GaAlPAs (P3m1), +1% biaxial strain in the (0001) plane, other dimensions held; DFT (PBEsol); orientationally averaged effective hole mass (harmonic average): 0.197 m₀; E(ε) − E(0): 2.433 meV/atom; half-trace of the in-plane stress tensor (compression negative): 1.879 GPa
Hf1 O6 Sr2 Ti1 (Pmm2, #25), ε_biax = +1.2% in the (001) plane; DFT (PBEsol) (remark: doubtful); orientationally averaged effective hole mass (harmonic average): 1.422 m₀
Ge3 N8 Si1 Sn2 (Pm, #6); DFT (PBEsol) (remark: doubtful); orientationally averaged effective hole mass (harmonic average): 3.637 m₀
S5 Se3 Ti1 Zr3 (P3m1, #156); rVV10 (remark: doubtful: the gap is so narrow that the bands may be inverted); orientationally averaged effective hole mass (harmonic average): 0.186 m₀
O2 Pb1 Sn1 (P4mm, #99); rev-vdW-DF2; orientationally averaged effective hole mass (harmonic average): 1.949 m₀
Cd1 O4 Zn3 (Cm, #8), ε_biax = -2% in the (100) plane; DFT (PBEsol) (remark: doubtful: the gap is so narrow that the bands may be inverted); orientationally averaged effective hole mass (harmonic average): 0.178 m₀
Al1 In1 N4 Sc2 (Pmmm, #47), under 10 GPa; DFT (PBEsol); orientationally averaged effective hole mass (harmonic average): 0.424 m₀
LaYLu2O6 (Pm), +2% uniaxial strain along [100]; revTPSS; orientationally averaged effective hole mass (harmonic average): 0.967 m₀; E(ε) − E(0): -2.953 meV/atom; σ_uniaxial (tensile > 0): 2.558 GPa